Computed values

Q: What does LAK give for O1 Pb1 S1 in P21212, #18 (remark: doubtful: it includes the strain energy of another functional's geometry)?
A: The E_mix (ref. PbO2 and PbS2, both Pbcn) is 67.82 meV atom⁻¹.